Compound, Space group, System, Method, Remark, Result
TiCo2CuAlGa, Pmm2, Pmm2 order with 0% unlike pairs, PET-OMat-S (machine-learned potential), -, volume 13 Å3/atom
rhombohedral Mo2 Ta2 W3, R3̄m, "(0001) biaxial strain, ε = -2%", r2SCAN, -, unit-cell parameter a 4.416 Å; lattice parameter c 19.94 Å; mass per unit volume 16.34 g/cc; average nearest-neighbour interatomic distance 2.705 Å; distance from tantalum to the closest atom in its first coordination shell 2.707 Å; longest Ta–X distance (X = first-shell neighbor) 3.177 Å
rhombohedral Ag1 Al2 Cu3 Pt2, R3m, -, LAK, -, density of electronic states g(E) within roughly 0.2 eV on either side of the Fermi level 0.273 states/eV per atom
rhombohedral Hg4 Mg3 Se2 Te5, R3m, -, r2SCAN, -, volume 33 Å3/atom
orthorhombic Ge2 Nb1 Si4 V2, Fmm2, -, HSE06, -, density of electronic states g(E) within roughly 0.2 eV on either side of the Fermi level 0.295 states/eV per atom
orthorhombic Ga1 In2 P3, Immm, -, r²SCAN-L, doubtful: it includes the strain energy of another functional's geometry, ΔHf 0.0 eV per atom
hexagonal Fe6 Ga1 Ge1, P6̄m2, "(0001) biaxial strain, ε = -1%", r2SCAN, -, reflectivity at 589 nm 57.73 %; n(589 nm) 3.122; k (589 nm) 3.543; n(193 nm) 1.978; k (193 nm) 1.822
monoclinic ordered BeBr₁.₅I₀.₅, Cm, -, r²SCAN+D3(BJ), -, ΔHf -1.2 eV per atom
monoclinic As1 In4 N1 P2, Pm, -, GAM, -, ΔHf 0.1 eV per atom
tetragonal Ir1 O10 Si4, P4/ncc, keeping the CoSi₄O₁₀ lattice, DD-r²SCANH, -, maximum spin magnetic moment on a single atom 1.609 μ_B
monoclinic C1 Fe2 La1 Si2 Y1, Cm, uniaxial strain ∥ [010]: +2.4%, HSE03, -, volume 16 Å3/atom
delta-tungsten mononitride, P6̄m2, -, LDA, doubtful: it includes the strain energy of another functional's geometry, energy relative to the Pnma phase 108.3 meV atom⁻¹